Calculated properties

transition-state theory on RPBE//r2SCAN+rVV10 run on otherwise H-terminated Ge(110), reaction GeCl3* + H* → GeCl2* + HCl(g) (elimination from an adsorbed fragment; the group's Cl leaves with the other site's H) at two bonded surface atoms (Ge-GeCl3 and Ge-H), surface supercell of 1.36 nm² (remark: not checked against measurements) finished: base-10 logarithm of the barrier-crossing rate constant in s⁻¹ at 300 °C = 0.3, base-10 logarithm of the barrier-crossing rate constant in s⁻¹ at 400 °C = 2.3, base-10 logarithm of the barrier-crossing rate constant in s⁻¹ at 500 °C = 3.7
HSE06 on r2SCAN geometries run on a-In-Ga-O (cation ratio In:Ga = 2:1), Ga atom (bonded to 4 O; 2.94 Å from the defect) at an O vacancy (charge +2; the missing O was bonded to 3 In; nearest metals In at 2.3 Å, In at 2.6 Å, Ga at 2.9 Å, In at 3.3 Å and Ga at 3.4 Å) (remark: such values missed their lab check; a learned potential made the glass) finished: C_Q(⁷¹Ga) = 19.8 MHz
TASK on r2SCAN geometries run on tin-doped InAlP₂ (P-4m2) with [Sn_In] = 1.4×10²¹ cm⁻³ (12.5% of that sublattice), non-SOC calculation, ordered alloy host at its undoped r2SCAN lattice constants, periodic neutral impurity array (remark: not checked against measurements; its carriers are neither clearly free nor bound) finished: magnetic moment per dopant atom = 0.70 μ_B, spin magnetic moment at the Sn site = 0.12 μ_B, moment carried by the atoms neighbouring tin = 0.21 μ_B
DD-r2SCAN run on sphalerite (zinc sulphide), Ni dopant on a Zn site, spin state with total moment 2 μB for defect charge 0 and 1 μB for defect charge -1 finished: ΔQ in the one-dimensional configuration coordinate diagram (0/-1) = 1.89 amu^½ Å, maximum ionic displacement between the 0 and -1 charge states = 0.09 Å
HSE06 ΔSCF on r2SCAN geometries run on amorphous 3:1:1 indium-gallium-zinc oxide, O atom (neighbours In at 2.08 Å (which has 5 O), In at 2.20 Å (6 O), In at 2.22 Å (5 O), In at 2.34 Å (5 O); 2.47 Å from the defect) at an O vacancy (charge +2; the missing O was bonded to 3 In and 1 Zn; nearest metals In at 2.2 Å, In at 2.4 Å, Zn at 2.7 Å, In at 2.7 Å and Zn at 2.9 Å) (remark: not checked against measurements; a learned potential made the glass; without the cell's charged background, about 0.2 eV higher per unit of positive charge) finished: O 1s binding energy relative to the average for oxygen in the defect-free film = 0.56 eV
a mean-field microkinetic model on r2SCAN+rVV10//rev-vdW-DF2 (worse than guessing on published processes) run on thermal atomic layer deposition of NiAl on Al-terminated NiAl(100) using Ni(CO)₄ followed by Al(CH₃CH(CH₂)CH₃)3, doses: 10 Pa for 2 s then 100 Pa for 10 s, with 5 s purges (remark: this model missed its lab check; growth from the precursor alone may be false; the model has no sink for the precursor's carbon, so any that stays limits growth; saturation is unsure, as dense layers rebuild the surface; unlimited, CVD-like growth from an endless supply of gas, off the film's composition, with solid Al2O3 favoured; the amount may depend on the film's assumed reach; the co-reactant alone keeps depositing its own metal; not yet steady) finished: net areal density of Al atoms added per cycle at 400 °C = 4900 atoms/nm², net areal density of Ni atoms added per cycle at 400 °C = 120 atoms/nm²
ωB97M-V//ωB97X-D3(BJ) run on gaseous Rh(CH3O)2Cl finished: singlet–triplet gap (ET − ES) = 21.1 kJ/mol
ωB97X-D3(BJ) run on the reactant complex of the gas-phase ligand exchange Al(C2H5)3 + SiCl(CH3)3 → Al(C2H5)2Cl + Si(CH2CH3)(CH3)3, singlet finished: Si–C distance (bond formed in the reaction) = 3.97 Å, Mayer bond order of the new Si–C bond made by the reaction = 0.00
HSE06 on r2SCAN geometries run on a-Ga-Zn-O (cation ratio Ga:Zn = 1:1), O atom (bonded to 2 Ga and 1 Zn; to 2 Ga without the defect; 3.22 Å from the defect) at an O vacancy holding two H (charge +2; as one H on metal and a hydroxyl; the missing O was bonded to 2 Ga and 1 Zn; nearest metals Ga at 1.5 Å, Zn at 2.4 Å, Ga at 2.5 Å, Zn at 3.1 Å and Zn at 3.3 Å) (remark: such values missed their lab check; a learned potential made the glass) finished: ¹⁷O quadrupole coupling C_Q (eQV_zz/h) = 6.03 MHz
HSE06 on r2SCAN geometries run on amorphous 3:2:1 indium-gallium-zinc oxide, O atom (bonded to 3 In and 1 Zn; 3.85 Å from the defect) at an O vacancy holding one H (charge -1; as H on metal; the missing O was bonded to 4 In; nearest metals In at 1.9 Å, In at 2.1 Å, In at 2.4 Å, In at 2.9 Å and Ga at 3.5 Å) (remark: such values missed their lab check; a learned potential made the glass; it may ionize in a larger cell; metals trap two of the electrons, and in HSE06 such forms are almost never as stable as charge +1) finished: ¹⁷O quadrupole coupling C_Q (eQV_zz/h) = 3.57 MHz
PBEsol ΔSCF on r2SCAN+rVV10 geometries run on bare W(110), O atom (bonded to O) of intact adsorbed O2, coverage 0.88 per nm² (remark: its lab check passed, but had no case like this; at best metastable, as a reacted form is lower) finished: O 1s BE (vs. EF, one-point calibration to experiment) = 530.46 eV
RPBE on rescaled PBEsol geometries run on cobalt (P6₃/mmc), [-12-10]-oriented step edge, as found on vicinal surfaces inclined toward (0001), on the (10-11) face, (10-12) vicinal slab, no reconstruction, step height 1 layer, terrace width 5.5 Å, short first interlayer spacing on the terrace, second-lowest-energy step-edge termination (PBEsol), minimum coordination number 7 at Co (remark: the same calculation in r2SCAN+rVV10 missed its lab check; depends on the convention for the terraces' area, here their perpendicular projection) finished: step formation energy E_step per unit cell along the step = 217 meV, E_step per unit length = 86.4 meV/Å
HSE06 run on MgO (Fm-3m), N on O's site next to Na on Mg's site, charge +1, spin 1/2, about Cs symmetry, nucleus: Na with 5 O at 2.20 to 2.23 Å and 1 N at 2.70 Å, part of the defect, 2.7 Å from the atom with the most spin (remark: this charge is never the stable one; the isotropic part lacks core polarization) finished: ²³Na isotropic hyperfine coupling constant = -0.96 MHz, anisotropic ²³Na hyperfine constant b (A∥ = a + 2b) = 0.62 MHz
CCSD(T)//ωB97X-D3(BJ) run on the gas-phase ion-pair formation e⁻ + Ge(OH)(Me-amd) → Ge(OH)⁺ + Me-amd⁻ + e⁻, Me-amd: N,N'-dimethylacetamidinato (remark: not checked against measurements) finished: thermodynamic threshold (T = 0 K) = 8.84 eV
r2SCAN+rVV10 run on Ru(0001)-(2×2) with 0.25 ML of O in hcp sites, C atom (in C12H9Co2O6; bonded to C and 2 Co, and to 2 Ru of the surface) of reacted dicobalt hexacarbonyl tert-butylacetylene (split into C12H9Co2O6 (on O and Ru) and H (on Ru)), surface coverage 0.57 nm⁻² (remark: other products may be lower) finished: internuclear distance of the carbon-carbon bond = 1.35 Å, minimum C–Co bond length = 2.10 Å, longest C-Co bond distance = 2.14 Å, distance from C to the nearest surface Ru atom = 1.99 Å, distance from C to the farthest surface Ru atom bonded to it = 2.18 Å, height z (z = 0 at the top heavy atom of the adsorbate-free surface) = 0.5 Å
r2SCAN-D4//ωB97X-D3(BJ) run on gas-phase dissociation Nb(tBu)Cl4 → Nb(tBu)Cl3 + Cl (remark: not checked against measurements) finished: bond dissociation energy (BDE) at 0 K = 3.12 eV